DFT results

Q: What does r2SCAN give for V_O + H + F near the a-SiO2/a-InGaZnO4 interface (model 2) (d_int = 3.2 Å (in a-InGaZnO4, from interface #1)) (remark: one site in one model; shallow levels aren't counted)?
A: The stable charge state q for any EF in the a-InGaZnO4 gap is 2 e.

Task: estimate the TASK result for H_i point defect near the interface of a-Al2O3 on a-InGaZnO4 (host a-InGaZnO4, depth from interface 1: 1.7 Å, bonded neighbors: 1 O at q = +1, 1 Ga and 1 In at q = -1) (remark: one site in one model; shallow levels aren't counted).
Answer: stable charge state q for any EF in the a-InGaZnO4 gap 1 e